| crystal | space group | functional | result | measured |
|---|---|---|---|---|
| H2BOF3 | P21/c | r2SCAN+rVV10 shifted to the HSE06 gap | n(589 nm) at 14° from c 1.35; refractive index at 589 nm for light polarized along b 1.37; index of refraction at 589 nm along a principal axis tilted 41° from a 1.38 | - |
| HfO2 | Pmn21 | r2SCAN shifted to the HSE06 gap | index of refraction along a at a wavelength of 589 nm 2.15; refractive index at 589 nm for light polarized along b 2.10; index of refraction for c-polarized light (589 nm) 2.13 | HfO2 (phase not stated): refractive index 1.95 (infrared) |
| OsCa2N4 | P21 | r2SCAN shifted to the HSE06 gap | n(589 nm) at 11° from c 2.59; refractive index at 589 nm for light polarized along b 2.61; index of refraction at 589 nm along a principal axis tilted 28° from a 2.64 | - |
| RuCrGdO6 | Cc | r2SCAN+U shifted to the HSE06 gap | n(589 nm) at 10° from c 2.54; refractive index at 589 nm for light polarized along b 2.92; index of refraction at 589 nm along a principal axis tilted 11° from a 3.10 | - |